First-principles data

1. an N dangling bond (backed by three Ga) near the interface of SiO2 on the polar faces of GaN, 1.0 Å into the GaN from interface 2, the N face, (000-1), of GaN against SiO2, total charge 0, reaction: N• + H2 → N-H + H: HSE06 (remark: one path at one site in one model; not checked against measurements) energy of the transition state relative to the neutral dangling bond alone and H2 in the gas 1.19 eV, reaction energy from separated reactants to separated products -0.15 eV
2. nickel monoaluminide (Pm-3m, no. 221), ledge along [001] on the (110)-oriented surface, 1 ML high, unreconstructed: RPBE on rescaled PBEsol geometries (remark: not checked against measurements; fitted to a few narrow terraces) step-step repulsion coefficient A (in an energy per length of A/w² for terraces of width w) 520 meV Å
3. oxygen interstitial in an amorphous Al2O3 capacitor stack with Pt(111) electrodes, in the electrode, 3.9 Å from interface 1, 9.9×10¹³ cm⁻²: r2SCAN (remark: one site in one model; includes a wider rearrangement of the stack; not checked against measurements) formation energy at the electrode's Fermi level (against O2 molecules) 0.88 eV
4. gas-phase EI fragmentation pathway BH(NH2) + e⁻ → [BH]⁺ + NH2 + 2e⁻: r2SCAN-D4//ωB97X-D3(BJ) (remark: not checked against measurements) thermochemical threshold energy at 0 K 14.77 eV